Q: What does HSE06 on r2SCAN geometries give for an In atom (neighbours O at 2.18, 2.19, 2.20, 2.21, 2.24 and 2.31 Å; nearest metal In at 3.27 Å; 4.57 Å from the defect) at an O vacancy holding two H (charge +1; as one H on metal and a hydroxyl; the missing O was bonded to 2 Ga and 2 Zn; nearest metals Zn at 1.7 Å, Ga at 1.9 Å, Ga at 2.3 Å, Zn at 2.5 Å and Ga at 3.4 Å) in a-In–Ga–Zn–O with cation ratio In:Ga:Zn = 1:3:2 (remark: not checked against measurements; a learned potential made the glass; it may ionize in a larger cell; this method's Ga and In couplings were 30 to 70% too small in two measured radicals; the isotropic part lacks core polarization; this form is never the stable one in HSE06)?
A: The isotropic ¹¹⁵In hyperfine coupling is 250 MHz, the principal ¹¹⁵In hyperfine value (smallest in size) is 246 MHz, the principal ¹¹⁵In hyperfine value (middle in size) is 246 MHz and the principal ¹¹⁵In hyperfine value (largest in size) is 257 MHz.

Task: estimate the ωB97M-V/SMD//B3LYP-D4 result for the aqueous cleavage of the Si-C bond of Si(OH)3-CH2Cl (a cluster model of a low-k film, as made or after a plasma) by water (extra explicit H2O: 3, medium: pure water, mechanism: associative) (remark: this method missed its lab check).
Answer: electronic energy of the reactant complex relative to the separated reactants -40.6 kJ/mol, electronic energy of the first transition state relative to the separated reactants (Si-O forms) 5.6 kJ/mol, electronic energy of the intermediate relative to the separated reactants (adduct) -2.8 kJ/mol, electronic energy of the second transition state relative to the separated reactants (Si-C breaks and 2 H transfers) 117.0 kJ/mol and electronic energy of the product complex relative to the separated reactants -132.2 kJ/mol

Task: estimate the PBEsol ΔSCF on r2SCAN+rVV10 geometries result for a Mo atom (in Cl2HMoO2; bonded to 2 O, H and 2 Cl, and to Si of the surface) of reacted MoO2Cl2 (split into Cl2MoO (on H and Si) and O (on Si)) on H-terminated Si(111) (one H per top-layer Si atom) (θ = 0.87 nm⁻²) (remark: its lab check passed, but had no case like this; its calibration, in a metal, may not carry over; other products may be lower; less sure, as electrons probably drifted into a level that the hole pulls down; less sure for a transition metal in a compound).
Answer: core-level Mo 3d5/2 binding energy (from the vacuum level of the adsorbate-free surface, calibrated to one measured line) 234.45 eV

Task: estimate the CCSD(T)//ωB97X-D3(BJ) result for e + ReO(NH₂) → O + Re(NH₂)+ + 2e (dissociative ionization, gas phase) (remark: not checked against measurements; a large triples correction).
Answer: thermochemical threshold energy at 0 K 13.96 eV

Q: What does rev-vdW-DF2 give for Mo(acac)2(ad) → Mo(CH₃C(O)CHC(CH₂)O)(acac)(ad) + H(ad) on the (321) face of molybdenum (acac: acetylacetonate) (remark: this method puts whole depositions too far uphill)?
A: The reaction energy (each species adsorbed separately) is -0.81 eV.

Task: estimate the ωB97M-V/SMD//B3LYP-D4 result for the third transition state in the aqueous cleavage of the Si-Ge bond of Si(OH)3-GeH3 (a cluster model of SiGe) by water (3 further explicit waters, in pure water, associative path; at this point: H transfer).
Answer: intrinsic atomic orbital charge on the central Si 1.95 e and intrinsic atomic orbital charge on the leaving Ge -0.18 e

Task: estimate the DD-PBE0 result for interstitial O in amorphous InGaZnO4 of low density (5.24 g/cm³) (at a site where it rests at charge 0 as a peroxide ion, with O bonded to Ga at 1.93 Å, Zn at 2.25 Å, In at 2.48 Å, and O bonded to Zn at 2.11 Å, In at 2.15 Å, Zn at 2.38 Å) (remark: a learned potential made the glass; not checked against measurements, and a related check on crystals missed; a single hole may be bound too weakly; one site in one model; a lower form of another sort isn't counted).
Answer: transition level below conduction band (0/-1) 1.31 eV, transition level below conduction band (-1/-2) 2.06 eV, transition level above valence band (0/-1) 2.61 eV and transition level above valence band (-1/-2) 1.86 eV

Task: estimate the r2SCAN with HSE06 band edges result for hydrogen at an interstitial site (Hᵢ) in HfO₂ (Pca2₁) (remark: a lower state may be missing).
Answer: highest stable charge 1 e and lowest stable charge -1 e

Task: estimate the r2SCAN result for an O vacancy holding one H (charge -1; with two electrons trapped on metals) in a-In–Ga–Zn–O with cation ratio In:Ga:Zn = 2:1:1 (remark: not checked against measurements; a learned potential made the glass; without the cell's charged background, about 0.2 eV higher per unit of positive charge; with the core hole its sign may differ; most sites may ionize in a larger cell; some sites aren't minima in HSE06; some sites include a lasting rearrangement of the glass; most sites are probably less stable than at charge +1).
Answer: initial-state O 1s binding-energy shift (averaged over the O within 4 Å of the defect, relative to the same atoms without it, mean over 17 sites) -0.04 eV, initial-state O 1s binding-energy shift (averaged over the O within 4 Å of the defect, relative to the same atoms without it, lowest of 17 sites) -0.24 eV and initial-state O 1s binding-energy shift (averaged over the O within 4 Å of the defect, relative to the same atoms without it, highest of 17 sites) 0.17 eV

Q: What does rev-vdW-DF2 give for BO adsorbed on the (111) facet of NiSi₂ with Si as the terminating layer?
A: The shortest bond from adsorbate B to surface Ni is 2.03 Å, the shortest bond from adsorbate B to surface Si is 2.17 Å, the shortest bond from adsorbate O to surface Si is 1.74 Å and the B-O bond length within the adsorbate is 1.39 Å.

Task: estimate the ωB97M-V//ωB97X-D3(BJ) result for the gas-phase dissociation ScCl2(SMe) → ScCl(SMe) + Cl (remark: not checked against measurements; unsure, as CCSD(T) disagrees).
Answer: bond dissociation energy at 0 K 5.23 eV

Task: estimate the ωB97M-V//ωB97X-D3(BJ) result for the gas-phase dissociation Sn(tBu)(NMe2)⁻ → Sn(NMe2)⁻ + tBu (remark: not checked against measurements).
Answer: dissociation energy at 0 K 1.93 eV

Task: estimate the LAK on r2SCAN geometries result for a Ga atom (bonded to 4 O at 1.85 to 1.90 Å) in a-In–Ga–Zn–O with cation ratio In:Ga:Zn = 3:1:2 (pristine structure from quench run 1) (remark: such values missed their lab check; a learned potential made the glass).
Answer: quadrupole coupling C_Q of ⁷¹Ga -16.1 MHz

Task: estimate the PBEsol on r2SCAN+rVV10 geometries result for a free-standing (111) film of 5 cation layers cut from polar orthorhombic (Pca21) Hf0.5Zr0.5O2 (polar axis c, Hf and Zr in alternate planes, with 4 H2O taken up on each face and 1 × (H⁺ taken off on the positive face and H⁺ added on the negative face) per 45 Å² cell) (remark: not checked against measurements).
Answer: surface energy (mean of both faces, relative to the crystal and free H2O at 0 K) -0.39 J/m², energy relative to the bulk monoclinic (P21/c) phase and free H2O at 0 K -55.1 meV per cation, energy of the crystal that it was cut from relative to the bulk monoclinic (P21/c) phase 55.2 meV per cation and energy change from the bare film (per cell, taking up H2O, negative if favorable) -9.857 eV

Q: What does r2SCAN+rVV10 give for the reaction Hf(NMe2)4 → Hf(NMe2)3* + NMe2* (Hf(NMe2)4 = tetrakis(dimethylamido)hafnium) at a full inhibitor layer of butanethiol (bound by BuSH → C4H9* + S* + ½ H2; 2.7 per nm²) on bare (110) face of tungsten (1.48 nm² surface unit cell) (remark: the inhibitors move aside, over an unknown barrier)?
A: The reacting Hf-N distance at the transition state is 3.12 Å and the reacting N-W distance at the transition state is 2.10 Å.

Task: estimate the HSE06 result for O on N's site in BN (F-43m) (charge 0, spin 1/2, about Td symmetry) (remark: this charge is never the stable one; may not be the lowest state of this charge; not fully relaxed; the cell is far too small for this state).
Answer: net spin on all the B atoms 0.75 electrons, net spin on all the N atoms 0.23 electrons and net spin on all the O atoms 0.02 electrons

Q: What does r2SCAN give for an O atom (bonded to 4 In; 3.09 Å from the defect) at an O vacancy (charge +2; the missing O was bonded to 3 In; nearest metals In at 2.5 Å, In at 2.9 Å, In at 3.2 Å, In at 3.6 Å and In at 3.8 Å) in a-In₂O₃ (remark: not checked against measurements; a learned potential made the glass; includes a lasting rearrangement of the glass; without the cell's charged background, about 0.2 eV higher per unit of positive charge; with the core hole its sign may differ)?
A: The initial-state O 1s binding-energy shift (relative to its element's mean in the defect-free film) is 0.19 eV and the initial-state O 1s binding-energy shift (relative to the same atom without the defect) is 0.14 eV.

Task: estimate the harmonic transition-state theory on optB88-vdW//rev-vdW-DF2 result for the reaction tmm* → CH2C(CH)CH2* + H* on Al-terminated RuAl(100) (tmm: trimethylenemethane) (remark: the same calculation in rev-vdW-DF2 missed its lab check on barriers).
Answer: log10 of the forward rate constant in s⁻¹ (200 °C) -3.0, log10 of the forward rate constant in s⁻¹ (300 °C) -0.2, log10 of the forward rate constant in s⁻¹ (400 °C) 1.8 and log10 of the backward rate constant in s⁻¹ (300 °C, per site at unit coverages) 4.3

Task: estimate the ωB97M-V/SMD//B3LYP-D4 result for the aqueous cleavage of the Si-O bond of SiH(SiH3)2-OH (a cluster model of silicon) by HF2⁻ (3 further explicit waters, etchant at 1 mol/L, associative path) (remark: this method missed its lab check).
Answer: gas-phase electronic part of the Gibbs energy barrier at 25 °C -80.0 kJ/mol, continuum solvation part of the Gibbs energy barrier at 25 °C 68.2 kJ/mol, zero-point part of the Gibbs energy barrier at 25 °C 7.8 kJ/mol, thermal enthalpy part of the Gibbs energy barrier at 25 °C -2.1 kJ/mol and entropic (-TΔS) part of the Gibbs energy barrier at 25 °C 57.3 kJ/mol

Task: estimate the r2SCAN ΔSCF on r2SCAN+rVV10 geometries result for a C atom (in C2H6AlO3; bonded to 2 H, O and Al) of the adsorbed product of the step O-AlMe2* + O3 → O-AlMe(CH2-OOOH)* (earlier: AlMe3 monomer binds at O-H and loses Me as CH4) on α-cristobalite SiO₂(101) surface with 4.9 single silanol groups per nm² (θ = 0.61 nm⁻²) (remark: not checked against measurements; the product may have lower forms).
Answer: core-level C 1s binding-energy shift (relative to C bonded to 3 H and Al in gaseous AlMe3) 1.24 eV, initial-state part of the C 1s shift (relative to C bonded to 3 H and Al in gaseous AlMe3) 2.04 eV and final-state (screening) part of the C 1s shift (relative to C bonded to 3 H and Al in gaseous AlMe3) -0.80 eV

Q: What does LDA give for polar Pca2₁ Hf₀.₅Zr₀.₅O₂ containing Y on 6.25% of cation sites together with compensating O-site vacancies on 1.56% of O sites (film orientation (001), biaxial strain +3%, one Hf₁₅Zr₁₅Y₂O₆₃ SQS, switching path: uniform, via Pbcm, oxygen through the cation planes) (remark: the same calculation in r2SCAN+rVV10 missed its lab check; real films switch at far lower fields)?
A: The intrinsic coercive field from the path's steepest slope (forward) is 15.7 MV/cm and the intrinsic coercive field from the path's steepest slope (backward) is 14.7 MV/cm.

Q: What does HSE06 on r2SCAN geometries give for glide on (111) with slip vector 1/2[11̄0] in InAs (F4̄3m) (shuffle set, 3% compressive strain normal to the slip plane, including work against the constant normal stress) (remark: not checked against measurements; the cell has little or no gap)?
A: The unstable stacking fault energy (also relaxed sideways) is 765 mJ/m².

Q: What does HISS give for an O vacancy whose neighbors include 2 N in place of 2 O, near the interface of a-Al₂O₃ on a-InGaZnO₄ (0.6 Å from interface 1 on the amorphous Al₂O₃ side) (remark: one site in one model; a metastable level in HSE06; includes a wider rearrangement of the stack; the same calculation in HSE06 missed its lab check)?
A: The transition level above valence band of amorphous InGaZnO4 (+3/+2) is 1.85 eV, the transition level above valence band of amorphous InGaZnO4 (+2/+1) is 2.26 eV and the transition level above valence band of amorphous InGaZnO4 (+1/0) is 2.40 eV.

Task: estimate the ωB97X-D3(BJ) result for the transition state of the gas-phase reaction HN(CH3)2 + Si(OH)3(Si(OH)3) → SiH(OH)3 + Si(OH)3(N(CH3)2) (singlet path, step 2 of 2; second reactant: a molecular model of an oxygen vacancy, which is an Si-Si bond; surface modeled: silica).
Answer: H-N distance (bond that the reaction breaks) 1.21 Å, H-N Mayer bond order (bond that the reaction breaks) 0.43, Si-Si distance (bond that the reaction breaks) 3.51 Å, Si-Si Mayer bond order (bond that the reaction breaks) 0.04, H-Si distance (bond that the reaction forms) 1.99 Å and H-Si Mayer bond order (bond that the reaction forms) 0.70